Q: What does HSEsol give for 2H-S2Ta (+3% biaxial strain in the (0001) plane, other dimensions held)?
A: The theoretical band gap is 0.00 eV.

Q: What does optB86b-vdW give for WMoSiGe3 in Amm2?
A: The volume is 14.9 Å³ per atom.

Q: What does DFT (LDA) give for tetragonal Ag3Pd in I4/mmm, no. 139?
A: The volume is 15.5 Å³ per atom.

Q: What does LAK give for SrMgCdN2 in I4mm (on the lattice of SrMgZnN2)?
A: The theoretical band gap is 0.58 eV.

Task: estimate the DFT-r2SCAN result for LaCuZnAl2 in I-4m2.
Answer: resistivity times mean free path, ρλ (along c) 11.56 10⁻¹⁶ Ω m²

Q: What does PET-MAD-S 1.6+D3(BJ) (machine-learned potential) give for Ge2STeSe2 in Cm?
A: The volume is 30.3 Å³ per atom.

Task: estimate the HSE06+D3(BJ) result for monoclinic Hf2SSeTe2 in Pm, no. 6.
Answer: formation energy -1.33 eV per atom

Task: estimate the DD-RSH-CAM result for N4S5 in P21.
Answer: theoretical smallest direct gap 2.377 eV

Q: What does DFT-r2SCAN give for BaPb3S4 in Cmmm (-1.6% uniaxial strain along [010])?
A: The lowest optical phonon at the zone centre (negative if imaginary) is -69.48 cm⁻¹.

Q: What does vdW-DF-cx give for Y3RuZn2 in P4/mmm?
A: The formation energy is -0.38 eV per atom.

Task: estimate the BEEF-vdW result for rhombohedral Co4ZnZr3 in R-3m, no. 166.
Answer: density of states within about 0.2 eV of the Fermi level 0.451 states/eV per atom, spin polarisation near the Fermi level 55.78 % and largest spin moment on one atom 0.919 μB

Task: estimate the DFT-PBEsol result for trigonal Cd4SeTe5Zn2 in P3m1, no. 156 (+3% biaxial strain in the (0001) plane, other dimensions held).
Answer: lowest optical phonon at the zone centre (negative if imaginary) 21.46 cm⁻¹

Q: What does DFT-r2SCAN give for monoclinic NaO2Sb in C2/c, no. 15?
A: The formation energy is -1.68 eV per atom.

Task: estimate the DFT-PBEsol result for Pd2Ni in I4/mmm (+2% uniaxial strain along [001]) (remark: without LO-TO splitting).
Answer: highest zone-center phonon 236 cm⁻¹

Q: What does HSEsol give for IrAgZn4Si2 in P-6m2?
A: The theoretical band gap is 0.00 eV.

Task: estimate the LAK result for cubic AsSiV6 in Pm-3, no. 200.
Answer: volume 13.4 Å³ per atom